Computed values

NaSrVO4 (P21/c) was studied in r2SCAN shifted to the HSE06 gap, where its refractive index at 589 nm (at 23° from c) equals 1.89, its refractive index at 589 nm (along b) equals 1.89 and its refractive index at 589 nm (at 50° from a) equals 1.90.
Within r2SCAN+rVV10 shifted to the HSE06 gap, Rb2ErTmSe4 (P2/m) is found to have a refractive index at 589 nm (perpendicular to the ab plane) of 2.31, a refractive index at 589 nm (along b) of 2.45 and a refractive index at 589 nm (along a) of 2.45.
Within r2SCAN shifted to the HSE06 gap, TlPt2Se3 (P-3m1) is found to have a refractive index at 589 nm (across c) of 4.74 and a refractive index at 589 nm (along c) of 2.96.
RbSmP4O12 (C2/c) was studied in r2SCAN shifted to the HSE06 gap, where its refractive index at 589 nm (at 11° from a) equals 1.61, its refractive index at 589 nm (along b) equals 1.61 and its refractive index at 589 nm (at 32° from c) equals 1.63.
Within r2SCAN shifted to the HSE06 gap, AgRhS2 (P21/m) is found to have a refractive index at 589 nm (along b) of 4.07, a refractive index at 589 nm (at 3° from a) of 4.13 and a refractive index at 589 nm (nearly perpendicular to the ab plane) of 4.42.
Within r2SCAN+rVV10 shifted to the HSE06 gap, Rb2TeI4Br2 (C2/m) is found to have a refractive index at 589 nm (nearly perpendicular to the bc plane) of 2.49, a refractive index at 589 nm (at 7° from c) of 3.01 and a refractive index at 589 nm (along b) of 3.19.
Within r2SCAN+rVV10 shifted to the HSE06 gap, Zn2Sn2As3P (C2) is found to have a refractive index at 589 nm (at 50° from c) of 4.07, a refractive index at 589 nm (along b) of 4.14 and a refractive index at 589 nm (at 24° from a) of 4.20.
Within r2SCAN+rVV10 shifted to the HSE06 gap, C8H14O2N2 (P-1) is found to have a refractive index at 589 nm (at 39° from b) of 1.53, a refractive index at 589 nm (at 52° from b) of 1.62 and a refractive index at 589 nm (at 15° from c) of 1.73.